* non-crystalline Ti$_{0.69}$Al$_{0.19}$Zr$_{0.12}$: r2SCAN meta-GGA (remark: a learned potential made the glass) density (d) 4.605 g cm⁻³, mean coordination number 12.1, average bond distance 2.918 Å, energy of formation ΔE$_{f}$ -0.0516 eV/atom
* amorphous Si38Sr38B24 oxide: r²SCAN+rVV10 (remark: a learned potential made the glass) average bond distance 2.126 Å, energy of formation ΔE$_{f}$ -3.04 eV/atom
* Ga$_{0.37}$Sn$_{0.3}$Si$_{0.22}$Zn$_{0.11}$O$_{1.7}$ glass: r²SCAN+rVV10 (remark: a learned potential made the glass) density (d) 5.003 g cm⁻³, modulus of elasticity 101 GPa, ⟨CN_cation⟩ 4.80, average bond distance 1.915 Å, energy of formation ΔE$_{f}$ -2.08 eV/atom
* HfSiTiO$_{x}$ glass (Hf:Si:Ti = 67:27:6): r²SCAN with HSE06's shift (remark: a learned potential made the glass) calculated Tauc gap 4.61 eV, refractive index at 633 nm 1.944
* zirconium yttrium aluminum oxynitride glass (Zr$_{0.8}$Y$_{0.13}$Al$_{0.07}$O$_{1.093}$N$_{0.538}$): r²SCAN+rVV10 (remark: a learned potential made the glass) density (d) 5.266 g cm⁻³, modulus of elasticity 139 GPa, ⟨CN_cation⟩ 5.85, average bond distance 2.154 Å, energy of formation ΔE$_{f}$ -2.95 eV/atom
* zinc tin indium oxide glass (Sn/(Zn+Sn+In) = 0.26, In/(Zn+Sn+In) = 0.21): r²SCAN+rVV10 (remark: a learned potential made the glass) density (d) 6.243 g cm⁻³, modulus of elasticity 108 GPa, ⟨CN_cation⟩ 4.99, average bond distance 2.062 Å, energy of formation ΔE$_{f}$ -1.67 eV/atom
* hafnium silicon aluminum oxynitride glass (Hf$_{0.73}$Si$_{0.15}$Al$_{0.12}$O$_{0.91}$N$_{0.687}$): r²SCAN+rVV10 (remark: a learned potential made the glass) density (d) 8.335 g cm⁻³, modulus of elasticity 155 GPa, ⟨CN_cation⟩ 5.41, average bond distance 2.057 Å, energy of formation ΔE$_{f}$ -2.66 eV/atom
* Te$_{0.53}$Ge$_{0.27}$Si$_{0.2}$ glass: a learned potential mass per unit volume 4.692 g cm⁻³, number density 30.43 atoms/nm³, mean coordination number 2.967
* amorphous Sn42In31Si27 oxide: r²SCAN with HSE06's shift (remark: a learned potential made the glass) refractive index at 633 nm 1.918
* Hf$_{0.65}$Al$_{0.24}$Ta$_{0.11}$O$_{1.94}$ glass: r²SCAN with HSE06's shift (remark: a learned potential made the glass) calculated Tauc gap 5.31 eV, refractive index at 633 nm 2.012
* Zn$_{0.54}$In$_{0.31}$Al$_{0.15}$O$_{1.23}$ glass: r2SCAN meta-GGA (remark: a learned potential made the glass) static dielectric constant ε$_{0}$ 12.8
* amorphous Ga20Ge9Se40Te31: r²SCAN+rVV10 (remark: a learned potential made the glass) density (d) 4.980 g cm⁻³, modulus of elasticity 24.3 GPa, mean coordination number 2.82, average bond distance 2.524 Å, energy of formation ΔE$_{f}$ -0.277 eV/atom